DFT results

[PBE] SnGeBi4Te8, two-dimensional structure, +2% uniaxial strain along a shortest lattice vector, other dimensions held: IP = 4.16 eV
[LDA] SnGeSSe, two-dimensional structure, +1% biaxial strain in its plane (remark: doubtful): IP = 4.96 eV
[rSCAN] ZrS2 (zirconium disulfide), two-dimensional structure: IP = 6.85 eV
[PBE] CdTeMoO6, two-dimensional structure, +1.5% biaxial strain in its plane: IP = 7.74 eV
[PBE] WSeTe, sheet, +1.6% biaxial strain in its plane (remark: doubtful): IP = 5.33 eV
[HSE06] CaCl2 (calcium chloride), two-dimensional structure, +2.4% biaxial strain in its plane: IP = 9.01 eV
[PBEsol] NiBr2 (nickel bromide), two-dimensional structure: IP = 5.75 eV
[PBE] ordered In0.5Ga0.5S, two-dimensional structure, +1% uniaxial strain along a shortest lattice vector: IP = 6.29 eV
[LDA] Bi5SbSeTe8, sheet, +1.5% uniaxial strain along a shortest lattice vector, other dimensions held: IP = 5.49 eV
[PBE] HfSSe, two-dimensional structure: IP = 5.92 eV
[PBE+D3] Bi2STe2, sheet (remark: doubtful): IP = 6.15 eV
[HSE06] ordered W0.5Mo0.5S2, two-dimensional structure, -1.5% uniaxial strain along a shortest lattice vector: IP = 6.22 eV